DFT results

Compound	System	Method	Remark	Result
pristine (0001) face of the α polymorph of Al₂O₃	ordered monolayer of the carboxylic acid C19H38O2 (R-COOH → RCOO* + H*, R = octadecyl, H* on a surface anion), molecules packed at 2.56 per nm², 1 to a cell	r²SCAN+rVV10 on rev-vdW-DF2 geometries	not checked against measurements; a surface atom has sunk, which raises the work function, and another form may be as low	ΔE_rxn per molecule (vs uncoated surface + gas, negative if favourable) -3.53 eV
bare Cu(100) surface	ordered monolayer of the carboxylic acid C19H38O2 (R-COOH → RCOO* + ½ H2, R = octadecyl), molecules packed at 3.94 per nm², 1 to a cell	r²SCAN+rVV10 on rev-vdW-DF2 geometries	not checked against measurements	ΔE_rxn per molecule (vs uncoated surface + gas, negative if favourable) -2.73 eV; substrate workfunction (WF) before SAM deposition 4.66 eV
4H-SiC(0001), with one OH on each top Si atom	ordered monolayer of the silanetriol C18H40O3Si (O-H* + R-Si(OH)3 → O-Si(OH)2R* + H2O, R = octadecyl), 4.07 molecules per nm², 1 per cell	optB88-vdW on rev-vdW-DF2 geometries	not checked against measurements; on the hexagonally stacked one of this polytype's two terraces; the silanes aren't cross-linked	ΔE_rxn per molecule (vs uncoated surface + gas, negative if favourable) -2.61 eV
bare Co(0001) surface	ordered monolayer of the phosphonic acid C12H27O3P (R-PO(OH)2 → RPO3* + H2, R = dodecyl), molecules packed at 3.17 per nm², 1 to a cell	r²SCAN+rVV10 on rev-vdW-DF2 geometries	not checked against measurements	ΔE_rxn per molecule (vs uncoated surface + gas, negative if favourable) -2.21 eV; substrate workfunction (WF) before SAM deposition 5.11 eV
bare Mo(110) surface	ordered monolayer of the phosphonic acid C4H11O3P (R-PO(OH)2 → RPO3* + H2, R = butyl), molecules packed at 4.09 per nm², 2 to a cell	BEEF-vdW on rev-vdW-DF2 geometries	not checked against measurements	ΔE_rxn per molecule (vs uncoated surface + gas, negative if favourable) -3.09 eV; substrate workfunction (WF) before SAM deposition 4.79 eV
bare (101)-oriented anatase TiO₂ substrate	ordered monolayer of the alcohol C4H10O (R-OH → RO* + H*, R = butyl, H* on a surface anion), molecules packed at 2.58 per nm², 1 to a cell	optB88-vdW on rev-vdW-DF2 geometries	not checked against measurements; protons moved, so the layer isn't quite the equation's product	ΔE_rxn per molecule (vs uncoated surface + gas, negative if favourable) -1.45 eV
bare TiN(100)	ordered monolayer of the thiol C11H24OS (R-SH → RS* + ½ H2, R = 11-hydroxyundecyl), 4.48 molecules per nm², 2 per cell	optB88-vdW on rev-vdW-DF2 geometries	not checked against measurements	ΔE_rxn per molecule (vs uncoated surface + gas, negative if favourable) -2.63 eV
bare monoclinic HfO2(-111)	ordered monolayer of the thiol C8H18S (R-SH → RS* + H*, R = octyl, H* on a surface anion), 2.29 molecules per nm², 1 per cell	BEEF-vdW on rev-vdW-DF2 geometries	not checked against measurements	ΔE_rxn per molecule (vs uncoated surface + gas, negative if favourable) -1.53 eV
bare W(110) surface	ordered monolayer of the amine C18H39N (R-NH2 → RNH2*, R = octadecyl), molecules packed at 4.72 per nm², 1 to a cell	r²SCAN+rVV10 on rev-vdW-DF2 geometries	not checked against measurements	ΔE_rxn per molecule (vs uncoated surface + gas, negative if favourable) -2.64 eV; substrate workfunction (WF) before SAM deposition 5.02 eV
bare Pt(111) surface	ordered monolayer of the thiol C6H6S (R-SH → RS* + ½ H2, R = phenyl), molecules packed at 4.28 per nm², 2 to a cell	r²SCAN+rVV10 on rev-vdW-DF2 geometries	not checked against measurements	ΔE_rxn per molecule (vs uncoated surface + gas, negative if favourable) -1.82 eV; substrate workfunction (WF) before SAM deposition 5.84 eV
bare monoclinic WO₃(001) substrate	ordered monolayer of the carboxylic acid C3H6O2 (R-COOH → RCOO* + H*, R = ethyl, H* on a surface anion), molecules packed at 1.84 per nm², 1 to a cell	optB88-vdW on rev-vdW-DF2 geometries	not checked against measurements; protons moved, so the layer isn't quite the equation's product	ΔE_rxn per molecule (vs uncoated surface + gas, negative if favourable) -1.54 eV
hydrogen-terminated silicon (100) 2×1 surface with one hydrogen atom on every dimer atom	ordered monolayer of the alkyne C10H18 (Si-H* + R-C≡CH → Si-CH=CHR*, R = octyl), molecules packed at 3.38 per nm², 2 to a cell	rev-vdW-DF2	not checked against measurements	ΔE_rxn per molecule (vs uncoated surface + gas, negative if favourable) -2.62 eV; SAM formation energy per area vs the unfunctionalized surface and gas-phase precursor (favorable when negative) -8.9 eV/nm²
bare Ru(0001) surface	ordered monolayer of the amine C6H7N (R-NH2 → RNH2*, R = phenyl), molecules packed at 4.54 per nm², 2 to a cell	r²SCAN+rVV10 on rev-vdW-DF2 geometries	not checked against measurements; not every molecule is bonded to the surface	ΔE_rxn per molecule (vs uncoated surface + gas, negative if favourable) -1.16 eV
unmodified Cu₂O (111) surface	ordered monolayer of the thiol C6H5F9S (R-SH → RS* + H*, R = 1H,1H,2H,2H-perfluorohexyl, H* on a surface anion), molecules packed at 2.15 per nm², 2 to a cell	optB88-vdW on rev-vdW-DF2 geometries	not checked against measurements; a non-stoichiometric surface may be more stable; includes a rearrangement of the surface	ΔE_rxn per molecule (vs uncoated surface + gas, negative if favourable) -2.70 eV
bare Ir(111)	ordered monolayer of the thiol C18H38S (R-SH → RS* + ½ H2, R = octadecyl), 4.49 molecules per nm², 2 per cell	r²SCAN+rVV10 on rev-vdW-DF2 geometries	not checked against measurements; a thicker slab probably binds a little more strongly	ΔE_rxn per molecule (vs uncoated surface + gas, negative if favourable) -3.38 eV
bare Ag(111) surface	ordered monolayer of the carboxylic acid C5H10O2 (R-COOH → RCOO* + ½ H2, R = butyl), molecules packed at 3.97 per nm², 2 to a cell	r²SCAN+rVV10 on rev-vdW-DF2 geometries	not checked against measurements	ΔE_rxn per molecule (vs uncoated surface + gas, negative if favourable) -0.76 eV; substrate workfunction (WF) before SAM deposition 4.55 eV
bare Au(111) surface	ordered monolayer of the thiol C18H38S (R-SH → RS* + ½ H2, R = octadecyl), molecules packed at 3.92 per nm², 2 to a cell	optB88-vdW on rev-vdW-DF2 geometries	not checked against measurements; without the metal adatoms that real thiolates bind; without the herringbone reconstruction	ΔE_rxn per molecule (vs uncoated surface + gas, negative if favourable) -2.60 eV
hydroxylated α-quartz SiO₂(0001) (9.7 geminal silanols/nm²)	ordered monolayer of the silanetriol C6H7F9O3Si (O-H* + R-Si(OH)3 → O-Si(OH)2R* + H2O, R = 1H,1H,2H,2H-perfluorohexyl), molecules packed at 3.25 per nm², 2 to a cell	optB88-vdW on rev-vdW-DF2 geometries	not checked against measurements; the silanes aren't cross-linked	ΔE_rxn per molecule (vs uncoated surface + gas, negative if favourable) -1.08 eV